Computed values

1. tetragonal Ba$_{5}$Bi$_{2}$O$_{2}$ in P4/mmm, neutral Ba monovacancy (13-fold site), 36-atom cell, from the pure elements: r²SCAN (remark: doubtful) energy of formation 3.52 eV
2. tetragonal Yb$_{5}$Cu$_{2}$Cd in I4/mcm, neutral Cd-on-Yb antisite (14-fold site), 32-atom cell, from the pure elements: PET-OMat-S (machine-learned potential) (remark: doubtful: it relaxed to a cell whose proportions differ from the given one's by over 8%) energy of formation -0.39 eV
3. tetragonal BaMg$_{2}$Ag$_{4}$ in I4/mmm, neutral Mg-on-Ag antisite, 28-atom cell, from the pure elements: r2SCAN+D3(BJ) energy of formation 0.27 eV
4. Mg2Pb5Se7 in P-1, neutral Mg interstitial, 28-atom cell, from the pure elements: r2SCAN+rVV10 energy of formation 1.08 eV
5. rhombohedral BaGa in R$\bar{3}$m, neutral O at an interstitial site, 28-atom cell, Ba-rich: PBEsol energy of formation -3.89 eV
6. tetragonal Mn$_{3}$Ge in I4/mmm, neutral Mn monovacancy (site 2 of 2), 32-atom cell, Mn-rich: PET-OMat-S (machine-learned potential) energy of formation 1.37 eV
7. monoclinic RuAgO$_{4}$ in C2/c, neutral He at an interstitial site, 24-atom cell, from the pure elements: r²SCAN (remark: doubtful: it includes the strain energy of another functional's geometry) energy of formation 0.93 eV
8. trigonal In$_{4}$N$_{2}$PAs in P3m1, neutral N monovacancy (site 2 of 2), 32-atom cell, from the pure elements: HSE06 (remark: doubtful: it includes the strain energy of another functional's geometry) energy of formation 0.65 eV
9. triclinic La$_{3}$Ag$_{3}$In in P$\bar{1}$, neutral native La interstitial, 28-atom cell, from the pure elements: r²SCAN energy of formation 0.65 eV
10. triclinic Li$_{2}$TlMnBr$_{6}$ in P$\bar{1}$, neutral native Li interstitial, 30-atom cell, from the pure elements: WC (remark: doubtful: it includes the strain energy of another functional's geometry) energy of formation -2.37 eV
11. Ga7AlSb8 in Pmm2, neutral Al-on-Ga antisite (site 2 of 5), 32-atom cell, from the pure elements: HSE06 (remark: doubtful: it includes the strain energy of another functional's geometry) energy of formation -0.06 eV
12. Cu2Ti3O8 in C2/m, neutral Ti vacancy (site 2 of 2), 26-atom cell, from the pure elements: WC (remark: not the ground state; doubtful: it includes the strain energy of another functional's geometry) energy of formation 12.68 eV
13. monoclinic Al$_{5}$P$_{4}$As in Cm, neutral F at an interstitial site, 50-atom cell, from the pure elements: LDA (remark: doubtful: it includes the strain energy of another functional's geometry) energy of formation -2.56 eV
14. tetragonal La$_{2}$Zn$_{4}$SnGe$_{3}$ in P$\bar{4}$m2, neutral La monovacancy, 30-atom cell, from the pure elements: PET-OMat-S (machine-learned potential) energy of formation 2.33 eV
15. monoclinic K$_{2}$NaTlI$_{4}$ in P2/m, neutral K monovacancy (site 2 of 2), 32-atom cell, from the pure elements: MACE-MPA-0 (machine-learned potential) energy of formation 2.76 eV
16. Sr3Ca2Al5Sn in P-6m2, neutral Sr vacancy (5-fold site), 33-atom cell, from the pure elements: PET-OMAD-S (machine-learned potential) energy of formation 2.22 eV